Crystal, Symmetry, Theory, La-5d N(E_F) per eV per La atom, La-4f N(E_F) per eV per La atom, Ir-5d N(E_F) per eV per Ir atom, Pd-4d N(E_F) per eV per Pd atom, Ge-4s N(E_F) per eV per Ge atom, Ge-4p N(E_F) per eV per Ge atom
PdIr4La2Ge3, P-4m2, r²SCAN, 0.38, 0.073, 0.39, 0.43, 0.048, 0.27